DFT results

1. Sr2YScCu4Zn4 in C2/m: HSE density of states within about 0.4 eV of the Fermi energy 0.639 states/eV per atom
2. rhombohedral ZnAlSbSe in R3m, no. 160, at the lattice parameters of CdAlSbSe: PET-OMat-S (machine-learned potential) C33 73.35 GPa, Poisson's ratio (Hill) 0.190, longitudinal wave velocity of the polycrystalline aggregate 3.820 km/s, vt (polycrystal) 2.363 km/s, elastic Debye temperature θD 249.9 K
3. hexagonal LiZrPd2 in P63/mmc, no. 194: vdW-DF-cx density of states within about 0.2 eV of the Fermi energy 0.499 states/eV per atom
4. tetragonal GdPtSi in I41md, no. 109: r²SCAN density of states within about 0.2 eV of the Fermi energy 0.560 states/eV per atom, spin polarisation of the electronic states near the Fermi level 6.57 %, maximum spin magnetic moment on a single atom 6.826 μ_B
5. rhombohedral Sc4CoCu2Ga in R-3m, no. 166, -1.2% isotropic strain within the (10-10) plane: r²SCAN density of states within about 0.2 eV of the Fermi energy 0.582 states/eV per atom, strain energy 2.615 meV/atom, half-trace of the in-plane stress tensor (compression negative) -2.080 GPa
6. NaLi3O4 in P1, P1 order: HSE (remark: doubtful: the cells may differ in a second way, such as a distortion that only some of them made, so their differences needn't come from the stated change) theoretical bandgap energy 4.58 eV
7. orthorhombic In2AgP in Cmcm, no. 63: MS-PBEl formation energy from the elements 0.16 eV/atom
8. CdHgZn2Te4 in Aem2, Cm order with 62% unlike pairs: r²SCAN electron effective mass 0.07 m_e